Computed values

- zero-bias junction of w-Ga₀.₆₇Sc₀.₃₃N(0001) with Ta-terminated TaC(111) on both sides, 8-cation-plane alloy slab with ordered zigzag chains of the minor cation, TaC in the NaCl structure epitaxially strained to the slab, atomically abrupt contacts, no domain walls: PBEsol with a finer k-mesh on r2SCAN+rVV10 geometries (remark: the same calculation in r2SCAN+rVV10 missed its lab check; a band edge may be pinned at the Fermi level; includes any change in the interface's bonding) change in the electron barrier on polarization switching (pointing away from the electrode minus toward it) 0.79 eV
- substitutional N on an O site near the amorphous HfO₂/amorphous In₃GaZn₂O₈ interface, site with 2 Hf, 1 In and 1 Zn neighbors in amorphous HfO₂, 0.5 Å away from interface 1: HSE (remark: one site in one model; a metastable level; includes a wider rearrangement of the stack; this method missed its lab check) transition level above valence band of amorphous In3GaZn2O8 (+1/0) 1.81 eV, transition level below conduction band of amorphous In3GaZn2O8 (+1/0) 0.45 eV, transition level above valence band of amorphous HfO2 (+1/0) 2.23 eV, transition level below conduction band of amorphous HfO2 (+1/0) 3.33 eV
- Co(tmeda)Cl₂* + Si* → Co(tmeda)Cl* + SiCl* on Co(0001), tmeda: tetramethylethylenediamine: r2SCAN+rVV10//rev-vdW-DF2 (remark: this method puts whole depositions too far uphill; a bond is so stretched that an adsorbate may be little more than its pieces; a pose with a barely broken bond is lower) reaction energy (each species adsorbed separately) 0.33 eV
- β-Si3N4(0001) with 6.0 NH2 and 6.0 NH per nm², band of the rock of NH2 bonded to Si (mixed with the motion of the slab's own bonds; one mode per cell) at the reacting site before the step N-Hf(NH2)(NMe2)2* + NH3 → N-Hf(NH2)2(NMe2)* + HNMe2 (earlier: Hf(NMe2)4 binds at N-H and loses NMe2 as HNMe2, then NH3 replaces the grafted group's NMe2 with NH2, releasing HNMe2), 1.5 nm² cell: rev-vdW-DF2 (remark: such values missed their lab check in r2SCAN+rVV10) harmonic wavenumber 937 cm-1
- product complex (PC) for Rh(CH₃O)₂F₄ + CH₃OH → Rh(CH₃O)₃F₃ + HF (protolysis, gas phase), S = 3/2: ωB97X-D3(BJ) H-F distance (bond that the reaction forms) 0.97 Å, H-F Mayer bond order (bond that the reaction forms) 0.84
- IrSi (space group Pnma, no. 62), gallium interstitial migration, c > a > b: RPBE on r2SCAN geometries (remark: not checked against measurements) migration barrier (along [010]) 0.54 eV, migration barrier (within the (100) plane) 1.09 eV, migration barrier (in all three dimensions) 1.34 eV, solution energy at the highest saddle (against bulk Ga) 2.48 eV, energy of the true interstitial above the lowest form, where it takes a host atom's site 0.35 eV, migration barrier as a true interstitial, never resting on a host atom's site 1.36 eV
- Pt (space group Fm3̄m, no. 225), type A step (close-packed edge, {100}-type riser) between (111) terraces, no reconstruction, monolayer-high: LDA on rescaled PBEsol geometries (remark: not checked against measurements; not resolved from the numerical error) step-step repulsion coefficient A (in an energy per length of A/w² for terraces of width w) 610 meV Å
- WS₂, W knock-on, polytype 2H, knock-on atom with 6 bonds to S, 150-atom box at 0 K, r2SCAN+rVV10 cell parameters, knock-on direction roughly 3° from [1̄010] and 38° away from heading toward a bonded neighbor, S atom 1.9 Å ahead lying 1.5 Å off the launch axis, initial kinetic energy 32.6 eV, one simulation: r2SCAN molecular dynamics (remark: may be off, as a trajectory didn't conserve energy well) distance of the struck atom from its site (at 8.88 fs) 0.51 Å, distance of the struck atom from its site (at 13.05 fs) 0.73 Å, distance of the struck atom from its site (at 20.08 fs) 1.06 Å, distance of the struck atom from its site (at 29.52 fs) 1.41 Å, distance of the struck atom from its site (at 41.28 fs) 1.70 Å, distance of the struck atom from its site (at 66.12 fs) 1.99 Å
- a Ge dangling bond (backed by two Ge and one Si) near the interface of SiO2 on relaxed Si0.25Ge0.75(001), 0.5 Å into the Si0.25Ge0.75 from interface 2, total charge 0, reaction: Ge• + HCl → Ge-Cl + H: r²SCAN (remark: one path at one site in one model; the released atom ends up bonded, not free; the climb out of an intermediate well exceeds this barrier; more than one step, with one saddle converged; the reactants have a lower arrangement; not checked against measurements) forward barrier 0.15 eV
- gaseous Ru(CO)(tBu-dad), name: carbonyl(1,4-di-tert-butyl-1,4-diazabutadiene)ruthenium: G0W0@ωB97X-D3(BJ)//ωB97X-D3(BJ) (remark: not checked against measurements; a ground state's spin is unsure) binding energy of occupied level 31 (counted from the highest, with levels of like energy grouped) 27.3 eV, binding energy of occupied level 32 (counted from the highest, with levels of like energy grouped) 28.1 eV, binding energy of occupied level 33 (counted from the highest, with levels of like energy grouped) 32.8 eV
- gas-phase reaction Mo(cyclo[CH2CHCHCHCHCHCH])(CO)2 + Si(OH)(OSiH3)3 → MoH(OSi(OSiH3)3)(cyclo[CH2CHCHCHCHCHCH])(CO)2, second reactant: a molecular model of a lone silanol; surface modeled: silica: PBE0-D3(BJ)//ωB97X-D3(BJ) (remark: not checked against measurements) activation enthalpy at 298 K (from separated reactants, singlet path) -18.4 kJ/mol
- hydroxyl-terminated α-Al₂O₃(0001), 15.3 bridging OH per nm², reaction O-AlEt2* + H2O2 → O-AlEt(OEt)* + H2O (oxidant's insertion; following O-H* + AlEt3 → O-AlEt2* + C2H6; the grafted Al is bonded to one O and one OH of the surface), slab model with a 1.37 nm² lateral cell: transition-state theory on r2SCAN+rVV10 (remark: not checked against measurements) log10 of the rate constant of crossing the barrier in s⁻¹ (from the adsorbed state, 100 °C) 8.3, log10 of the rate constant of crossing the barrier in s⁻¹ (from the adsorbed state, 200 °C) 9.1, log10 of the rate constant of crossing the barrier in s⁻¹ (from the adsorbed state, 300 °C) 9.7, log10 of the rate constant of crossing the barrier in s⁻¹ (from the adsorbed state, 400 °C) 10.1